Crystal & Case & Method & Remark & O 1s binding energy shift without final-state effects, relative to the O average in the defect-free film [eV] & Initial-state O 1s core-level binding energy shift relative to the same atom in the defect-free structure [eV] \\
\hline
melt-quenched amorphous InGaZnO4 (quench rate 270 K/ps) & O atom (bonded to 1 In, 1 Ga and 1 Zn; 2.71 Å from the defect) at interstitial H (charge -1; as H on metal; nearest metals Zn at 1.7 Å, In at 1.8 Å, Zn at 2.9 Å, Ga at 3.2 Å and In at 3.4 Å) & r2SCAN meta-GGA & not checked against measurements; a learned potential made the glass; usually not the lowest form at this charge; includes a lasting rearrangement of the glass; without the cell's charged background, about 0.2 eV higher per unit of positive charge; with the core hole its sign may differ & -0.23 & -0.21 \\